According to r2SCAN, monoclinic Th5Pd2 (11-1) (space group C2/c) has a work function of 3.29 eV.

According to r2SCAN, orthorhombic Zr3ZnO (130) (space group Cmcm) has a work function of 3.71 eV.

According to PBEsol, orthorhombic CaNiIn4 (010) (space group Cmcm) (treated as non-magnetic) has a work function of 4.09 eV.

At the r2SCAN level, cubic HfRe (111) (space group Pm-3m) shows a work function of 3.99 eV.